When Sc5Ag4Al (P4/mmm) is calculated with BEEF-vdW, the density of states within about 0.4 eV of the Fermi energy is 0.994 states/eV per atom.